With ωB97M-V//ωB97X-D3(BJ), we obtain for gaseous CrF (name: chromium monofluoride) a Cr 4s share of the orbital emptied by vertical ionization of 59 %, a Cr 3d share of the orbital emptied by vertical ionization of 33 %, a share of the orbital emptied by vertical ionization that lies outside the free atoms' occupied shells of 6 % and a root-mean-square radius of the orbital emptied by vertical ionization of 1.6 Å.